Simulation summary

crystal	case	functional	remark	result
free pair of neutral iridium and mercury atoms	lowest electronic state found, relative to the separate atoms	scalar-relativistic LDA	not checked against measurements; lacks spin-orbit coupling, which matters here	potential energy of interaction with the atoms 1.2 Å apart 139.7 eV; potential energy of interaction with the atoms 1.3 Å apart 89.91 eV; potential energy of interaction with the atoms 1.4 Å apart 57.74 eV; potential energy of interaction with the atoms 1.5 Å apart 36.89 eV; potential energy of interaction with the atoms 1.6 Å apart 23.29 eV; potential energy of interaction with the atoms 1.8 Å apart 8.455 eV
an isolated pair of neutral Cs and Hf atoms	lowest electronic state found, relative to the separate atoms	scalar-relativistic r2SCAN	not checked against measurements	potential energy of interaction with the atoms 0.4 Å apart 8451.1 eV; potential energy of interaction with the atoms 0.45 Å apart 5826.5 eV; potential energy of interaction with the atoms 0.5 Å apart 4153.1 eV; potential energy of interaction with the atoms 0.6 Å apart 2268.0 eV; potential energy of interaction with the atoms 0.7 Å apart 1296.3 eV; potential energy of interaction with the atoms 0.8 Å apart 769.4 eV
free pair of neutral oxygen and niobium atoms	lowest electronic state found, relative to the separate atoms	scalar-relativistic MP2	not checked against measurements	potential energy of interaction with the atoms 1.3 Å apart -1.177 eV; potential energy of interaction with the atoms 1.4 Å apart -5.088 eV
free pair of neutral neon and lanthanum atoms	lowest electronic state found, relative to the separate atoms	scalar-relativistic r2SCAN	not checked against measurements; r2SCAN's free La atom has a configuration that isn't the lowest in CCSD(T)	potential energy of interaction with the atoms 0.9 Å apart 138.5 eV; potential energy of interaction with the atoms 1 Å apart 87.35 eV; potential energy of interaction with the atoms 1.1 Å apart 57.23 eV; potential energy of interaction with the atoms 1.2 Å apart 38.87 eV; potential energy of interaction with the atoms 1.3 Å apart 27.04 eV; potential energy of interaction with the atoms 1.4 Å apart 18.97 eV
an isolated pair of neutral Sb and Hf atoms	lowest electronic state found, relative to the separate atoms	scalar-relativistic ωB97M-V	not checked against measurements	potential energy of interaction with the atoms 0.4 Å apart 8101.0 eV; potential energy of interaction with the atoms 0.45 Å apart 5572.7 eV; potential energy of interaction with the atoms 0.5 Å apart 3950.9 eV; potential energy of interaction with the atoms 0.6 Å apart 2143.4 eV; potential energy of interaction with the atoms 0.7 Å apart 1226.4 eV; potential energy of interaction with the atoms 0.8 Å apart 722.4 eV
free pair of neutral sodium and tungsten atoms	lowest electronic state found, relative to the separate atoms	scalar-relativistic Hartree-Fock	not checked against measurements; lacks spin-orbit coupling, which matters here	potential energy of interaction with the atoms 2.6 Å apart 0.343 eV
free pair of neutral chlorine and cesium atoms	lowest electronic state found, relative to the separate atoms	scalar-relativistic Hartree-Fock	not checked against measurements	potential energy of interaction with the atoms 0.6 Å apart 978.6 eV; potential energy of interaction with the atoms 0.7 Å apart 596.2 eV; potential energy of interaction with the atoms 0.8 Å apart 388.5 eV; potential energy of interaction with the atoms 0.9 Å apart 264.6 eV; potential energy of interaction with the atoms 1 Å apart 184.4 eV; potential energy of interaction with the atoms 1.1 Å apart 129.4 eV
free pair of neutral argon and yttrium atoms	lowest electronic state found, relative to the separate atoms	scalar-relativistic MP2	not checked against measurements	potential energy of interaction with the atoms 0.8 Å apart 313.0 eV; potential energy of interaction with the atoms 0.9 Å apart 207.2 eV; potential energy of interaction with the atoms 1 Å apart 137.8 eV; potential energy of interaction with the atoms 1.1 Å apart 94.04 eV; potential energy of interaction with the atoms 1.2 Å apart 65.95 eV; potential energy of interaction with the atoms 1.3 Å apart 45.91 eV
free pair of neutral nitrogen and iron atoms	lowest electronic state found, relative to the separate atoms	scalar-relativistic PBE0	not checked against measurements	potential energy of interaction with the atoms 0.125 Å apart 8952.0 eV; potential energy of interaction with the atoms 0.15 Å apart 6507.6 eV; potential energy of interaction with the atoms 0.2 Å apart 3712.4 eV; potential energy of interaction with the atoms 0.25 Å apart 2286.2 eV; potential energy of interaction with the atoms 0.3 Å apart 1503.4 eV; potential energy of interaction with the atoms 0.35 Å apart 1042.6 eV
free pair of neutral nickel and lead atoms	lowest electronic state found, relative to the separate atoms	scalar-relativistic PBE0	not checked against measurements	potential energy of interaction with the atoms 0.8 Å apart 491.4 eV; potential energy of interaction with the atoms 0.9 Å apart 303.5 eV
free pair of neutral cesium and tungsten atoms	lowest electronic state found, relative to the separate atoms	scalar-relativistic ωB97M-V	not checked against measurements; lacks spin-orbit coupling, which matters here	potential energy of interaction with the atoms 1.2 Å apart 140.4 eV; potential energy of interaction with the atoms 1.3 Å apart 94.54 eV; potential energy of interaction with the atoms 1.4 Å apart 63.36 eV; potential energy of interaction with the atoms 1.5 Å apart 42.58 eV; potential energy of interaction with the atoms 1.6 Å apart 28.50 eV; potential energy of interaction with the atoms 1.8 Å apart 12.55 eV
free pair of neutral carbon and palladium atoms	lowest electronic state found, relative to the separate atoms	scalar-relativistic ωB97M-V	not checked against measurements	potential energy of interaction with the atoms 0.45 Å apart 771.4 eV; potential energy of interaction with the atoms 0.5 Å apart 575.8 eV; potential energy of interaction with the atoms 0.6 Å apart 326.8 eV; potential energy of interaction with the atoms 0.7 Å apart 180.2 eV; potential energy of interaction with the atoms 0.8 Å apart 99.02 eV; potential energy of interaction with the atoms 0.9 Å apart 54.45 eV
free pair of neutral nickel and cadmium atoms	lowest electronic state found, relative to the separate atoms	scalar-relativistic MP2	not checked against measurements; less sure, as one determinant describes the pair poorly	potential energy of interaction with the atoms 1.4 Å apart 25.08 eV; potential energy of interaction with the atoms 1.5 Å apart 16.05 eV
free pair of neutral argon and bismuth atoms	lowest electronic state found, relative to the separate atoms	scalar-relativistic ωB97M-V	not checked against measurements	potential energy of interaction with the atoms 0.7 Å apart 730.2 eV; potential energy of interaction with the atoms 0.8 Å apart 450.9 eV; potential energy of interaction with the atoms 0.9 Å apart 290.4 eV
an isolated pair of neutral Ge and Tl atoms	lowest electronic state found, relative to the separate atoms	scalar-relativistic r2SCAN	not checked against measurements	potential energy of interaction with the atoms 0.8 Å apart 563.2 eV; potential energy of interaction with the atoms 0.9 Å apart 348.2 eV; potential energy of interaction with the atoms 1 Å apart 217.4 eV
free pair of neutral neon and phosphorus atoms	lowest electronic state found, relative to the separate atoms	scalar-relativistic ωB97M-V	not checked against measurements	potential energy of interaction with the atoms 0.1 Å apart 11159.4 eV; potential energy of interaction with the atoms 0.125 Å apart 7837.6 eV; potential energy of interaction with the atoms 0.15 Å apart 5792.3 eV; potential energy of interaction with the atoms 0.2 Å apart 3447.0 eV; potential energy of interaction with the atoms 0.25 Å apart 2179.7 eV; potential energy of interaction with the atoms 0.3 Å apart 1442.6 eV
free pair of neutral tantalum and platinum atoms	lowest electronic state found, relative to the separate atoms	scalar-relativistic Hartree-Fock	not checked against measurements	potential energy of interaction with the atoms 0.45 Å apart 7514.8 eV; potential energy of interaction with the atoms 0.5 Å apart 5286.7 eV; potential energy of interaction with the atoms 0.6 Å apart 2665.7 eV; potential energy of interaction with the atoms 0.7 Å apart 1453.5 eV; potential energy of interaction with the atoms 0.8 Å apart 828.3 eV; potential energy of interaction with the atoms 0.9 Å apart 485.7 eV
free pair of neutral silicon and germanium atoms	lowest electronic state found, relative to the separate atoms	scalar-relativistic CCSD(T)	not checked against measurements	potential energy of interaction with the atoms 0.5 Å apart 889.4 eV; potential energy of interaction with the atoms 0.6 Å apart 510.8 eV; potential energy of interaction with the atoms 0.7 Å apart 289.8 eV; potential energy of interaction with the atoms 0.8 Å apart 170.2 eV; potential energy of interaction with the atoms 0.9 Å apart 104.8 eV; potential energy of interaction with the atoms 1 Å apart 67.11 eV
free pair of neutral potassium and lead atoms	lowest electronic state found, relative to the separate atoms	scalar-relativistic Hartree-Fock	not checked against measurements; lacks spin-orbit coupling, which matters here	potential energy of interaction with the atoms 2.8 Å apart -0.340 eV
free pair of neutral argon and rhenium atoms	lowest electronic state found, relative to the separate atoms	scalar-relativistic MP2	not checked against measurements	potential energy of interaction with the atoms 0.5 Å apart 1823.6 eV; potential energy of interaction with the atoms 0.6 Å apart 1008.6 eV; potential energy of interaction with the atoms 0.7 Å apart 596.2 eV; potential energy of interaction with the atoms 0.8 Å apart 361.4 eV; potential energy of interaction with the atoms 0.9 Å apart 222.9 eV
an isolated pair of neutral Si and Sr atoms	lowest electronic state found, relative to the separate atoms	scalar-relativistic CCSD(T)	not checked against measurements	potential energy of interaction with the atoms 0.25 Å apart 6159.4 eV; potential energy of interaction with the atoms 0.3 Å apart 4009.3 eV; potential energy of interaction with the atoms 0.35 Å apart 2750.4 eV; potential energy of interaction with the atoms 0.4 Å apart 1976.9 eV; potential energy of interaction with the atoms 0.45 Å apart 1467.0 eV; potential energy of interaction with the atoms 0.5 Å apart 1093.4 eV
free pair of neutral sulfur and germanium atoms	lowest electronic state found, relative to the separate atoms	scalar-relativistic LDA	not checked against measurements	potential energy of interaction with the atoms 1.1 Å apart 47.80 eV; potential energy of interaction with the atoms 1.2 Å apart 28.84 eV; potential energy of interaction with the atoms 1.3 Å apart 15.80 eV; potential energy of interaction with the atoms 1.4 Å apart 6.993 eV; potential energy of interaction with the atoms 1.5 Å apart 1.190 eV; potential energy of interaction with the atoms 1.6 Å apart -2.513 eV
free pair of neutral neon and nickel atoms	lowest electronic state found, relative to the separate atoms	scalar-relativistic PBE0	not checked against measurements	potential energy of interaction with the atoms 1 Å apart 40.69 eV; potential energy of interaction with the atoms 1.1 Å apart 24.31 eV; potential energy of interaction with the atoms 1.2 Å apart 14.51 eV; potential energy of interaction with the atoms 1.3 Å apart 8.778 eV; potential energy of interaction with the atoms 1.4 Å apart 5.422 eV; potential energy of interaction with the atoms 1.5 Å apart 3.413 eV
free pair of neutral ruthenium and palladium atoms	lowest electronic state found, relative to the separate atoms	scalar-relativistic LDA	not checked against measurements	potential energy of interaction with the atoms 0.35 Å apart 8077.9 eV; potential energy of interaction with the atoms 0.4 Å apart 5535.8 eV; potential energy of interaction with the atoms 0.45 Å apart 3930.6 eV; potential energy of interaction with the atoms 0.5 Å apart 2890.1 eV; potential energy of interaction with the atoms 0.6 Å apart 1647.2 eV; potential energy of interaction with the atoms 0.7 Å apart 955.3 eV
free pair of neutral aluminum and silicon atoms	lowest electronic state found, relative to the separate atoms	scalar-relativistic CCSD(T)	not checked against measurements	potential energy of interaction with the atoms 0.125 Å apart 9382.9 eV; potential energy of interaction with the atoms 0.15 Å apart 6916.6 eV; potential energy of interaction with the atoms 0.2 Å apart 4070.9 eV; potential energy of interaction with the atoms 0.25 Å apart 2560.7 eV; potential energy of interaction with the atoms 0.3 Å apart 1704.8 eV; potential energy of interaction with the atoms 0.35 Å apart 1197.1 eV
free pair of neutral lutetium and tungsten atoms	lowest electronic state found, relative to the separate atoms	scalar-relativistic ωB97M-V	not checked against measurements	potential energy of interaction with the atoms 0.9 Å apart 434.1 eV; potential energy of interaction with the atoms 1 Å apart 256.3 eV
free pair of neutral zinc and strontium atoms	lowest electronic state found, relative to the separate atoms	scalar-relativistic r2SCAN	not checked against measurements	potential energy of interaction with the atoms 0.25 Å apart 11531.1 eV; potential energy of interaction with the atoms 0.3 Å apart 7444.6 eV; potential energy of interaction with the atoms 0.35 Å apart 4972.2 eV; potential energy of interaction with the atoms 0.4 Å apart 3474.4 eV; potential energy of interaction with the atoms 0.45 Å apart 2480.9 eV; potential energy of interaction with the atoms 0.5 Å apart 1812.2 eV
free pair of neutral gallium and tungsten atoms	lowest electronic state found, relative to the separate atoms	scalar-relativistic Hartree-Fock	not checked against measurements	potential energy of interaction with the atoms 0.35 Å apart 7994.5 eV; potential energy of interaction with the atoms 0.4 Å apart 5402.7 eV; potential energy of interaction with the atoms 0.45 Å apart 3786.7 eV; potential energy of interaction with the atoms 0.5 Å apart 2723.0 eV; potential energy of interaction with the atoms 0.6 Å apart 1448.5 eV; potential energy of interaction with the atoms 0.7 Å apart 789.4 eV
free pair of neutral molybdenum and indium atoms	lowest electronic state found, relative to the separate atoms	scalar-relativistic MP2	not checked against measurements	potential energy of interaction with the atoms 0.9 Å apart 357.6 eV; potential energy of interaction with the atoms 1 Å apart 227.4 eV; potential energy of interaction with the atoms 1.1 Å apart 149.3 eV; potential energy of interaction with the atoms 1.2 Å apart 99.78 eV; potential energy of interaction with the atoms 1.3 Å apart 67.49 eV; potential energy of interaction with the atoms 1.4 Å apart 45.08 eV
an isolated pair of neutral Ti and Zr atoms	lowest electronic state found, relative to the separate atoms	scalar-relativistic LDA	not checked against measurements	potential energy of interaction with the atoms 1.2 Å apart 40.14 eV; potential energy of interaction with the atoms 1.3 Å apart 22.59 eV; potential energy of interaction with the atoms 1.4 Å apart 11.37 eV; potential energy of interaction with the atoms 1.5 Å apart 4.313 eV; potential energy of interaction with the atoms 1.6 Å apart 0.060 eV; potential energy of interaction with the atoms 1.8 Å apart -3.665 eV
an isolated pair of neutral Na and Tc atoms	lowest electronic state found, relative to the separate atoms	scalar-relativistic MP2	not checked against measurements	potential energy of interaction with the atoms 0.6 Å apart 517.3 eV; potential energy of interaction with the atoms 0.7 Å apart 303.6 eV; potential energy of interaction with the atoms 0.9 Å apart 126.0 eV; potential energy of interaction with the atoms 1 Å apart 83.59 eV; potential energy of interaction with the atoms 1.1 Å apart 55.51 eV; potential energy of interaction with the atoms 1.2 Å apart 37.04 eV
an isolated pair of neutral Fe and Sr atoms	lowest electronic state found, relative to the separate atoms	scalar-relativistic PBE0	not checked against measurements	potential energy of interaction with the atoms 0.25 Å apart 10120.3 eV; potential energy of interaction with the atoms 0.3 Å apart 6711.9 eV; potential energy of interaction with the atoms 0.35 Å apart 4449.4 eV; potential energy of interaction with the atoms 0.4 Å apart 3067.4 eV; potential energy of interaction with the atoms 0.45 Å apart 2201.3 eV; potential energy of interaction with the atoms 0.5 Å apart 1613.9 eV